Calculated properties

According to r2SCAN+rVV10 with HSE06 band edges, Rh on As's site in α-As2Te3 (space group C2/m) (on the 4i site with 6 Te neighbours at a mean 2.87 Å) (remark: a further charge may be stable; this method missed its lab check) has an only stable charge of 0.00 e.

At the DD-RSH-CAM level, a Pd interstitial in trigonal tellurium (remark: a lower state may be missing; a further charge may be stable; this method missed its lab check) shows an only stable charge of 0.00 e.

According to HSE06, interstitial Ar in zinc-blende CdS (space group F-43m) (remark: a lower state may be missing; this method missed its lab check) has an only stable charge of 0.00 e.

According to r2SCAN+rVV10 with HSE06 band edges, a B substitutional on Al in ordered AlSb₀.₅As₀.₅ (space group P-4m2) (an ordered alloy) has an only stable charge of 0.00 e.

According to r2SCAN+rVV10 with HSE06 band edges, a P substitutional on Bi in rhombohedral dibismuth triselenide (remark: this method missed its lab check) has an only stable charge of 0.00 e.

According to r2SCAN+rVV10 with HSE06 band edges, a Pd interstitial in Bi₃SbTe₆ (space group R-3m) (an ordered alloy) (remark: a lower state may be missing; a further charge may be stable; this method missed its lab check) has an only stable charge of 0.00 e.

According to HSE06, an In substitutional on Al in ordered Ga₀.₇₅Al₀.₂₅P (space group P-43m) (an ordered alloy) has an only stable charge of 0.00 e.

At the r2SCAN+rVV10 with HSE06 band edges level, a Gd substitutional on Al in ordered In₀.₇₅Al₀.₂₅As (space group P-43m) (an ordered alloy) shows an only stable charge of 0.00 e.

According to HSE06, a Bi substitutional on P in zinc-blende boron monophosphide has an only stable charge of 0.00 e.

According to HSE06, Mn on Zn's site in MgZn7Se8 (space group F-43m) (an ordered alloy, on the 4b site with 4 Se neighbours at a mean 2.47 Å) (remark: this method missed its lab check) has an only stable charge of 0.00 e.

According to r2SCAN with HSE06 band edges, Y on La's site in rhombohedral LaAlO3 (space group R-3c) has an only stable charge of 0.00 e.

According to r2SCAN with HSE06 band edges, an O substitutional on Se in ordered ZnSe₀.₂₅S₀.₇₅ (space group P-43m) (an ordered alloy) has an only stable charge of 0.00 e.